Simulation summary

a free-standing (011) film of 12 cation layers cut from polar orthorhombic (Pca21) HfO2, polar axis c, with 1 × (F⁻ added on the positive face and O replaced by F on the negative face) per 37 Å² cell; r2SCAN on r2SCAN+rVV10 geometries (remark: not checked against measurements); E_surf (mean of both faces, relative to the crystal and free HF and H2O at 0 K) 1.0 J/m^2; E_form referenced to monoclinic P21/c bulk and free molecular HF and H2O at 0 K 258.5 meV per cation; energy of the parent bulk crystal relative to the bulk monoclinic (P21/c) phase 61.7 meV per cation; reaction energy ΔEr of the bare film with HF, releasing H2O, per pair of charges placed on the faces (negative if exothermic) -5.134 eV; vacuum-level shift on going from the negatively to the positively polarised face 2.27 eV
freestanding (010)-oriented monoclinic Hf0.5Zr0.5O2 (P21/c) thin film with a thickness of 6 cation layers, alternating Hf and Zr planes, 2 H2O adsorbed per 27 Å² cell on each surface; r2SCAN on r2SCAN+rVV10 geometries (remark: the same calculation in r2SCAN+rVV10 missed its lab check); E_surf (mean of both faces, relative to the crystal and free H2O at 0 K) -0.2 J/m^2; ΔE_ads per H2O vs. the bare slab (exothermic if negative) -1.381 eV